Calculated properties

According to r²SCAN+rVV10, tetragonal Sr4Bi2O [I4/mmm, no. 139] has a m* of holes parallel to the (001) plane of 0.30 m₀ and a m*_h,∥c of 1.3 m₀.

At the DFT (r2SCAN) level, orthorhombic Cu6GaSi [Pmm2, no. 25] shows an unscreened free-electron (Drude) plasma energy of 7.37 eV, a lowest principal unscreened plasma frequency of 6.79 eV, a lowest bulk plasmon energy of 16.07 eV, a −ε_1/ε_2 at 633 nm of 1.7, an α_s (opaque sample) of 26 % and a visible light transmittance of a 10 nm film of 52 %.